DFT results

compound & symmetry & case & method & remark & result \\
\hline
(100) surface of β-ZrF$_{4}$ & - & top Zr atom (originally bonded to 6 F) carrying 2 N2H4, lateral cell area of 1.54 nm² & r2SCAN+rVV10 & a state may be metastable & QTAIM charge of the Zr atom 2.79 e; total ligand charge by Bader partitioning 0.37 e; outward atomic displacement of Zr 0.20 Å; shortest bond distance from the Zr atom to the surface 2.11 Å; residual coordination number of the Zr atom to the surface 5 \\
rhombohedral Bi2Se3 & R-3m & Zr on Bi's site & r2SCAN+rVV10 & - & Bader charge on Zr for defect charge state q = +1 2.03 e \\